At the hybrid DFT (HSE06) level, tetragonal BeIn2Te4 in I-4 shows a theoretical energy band gap of 1.7 eV.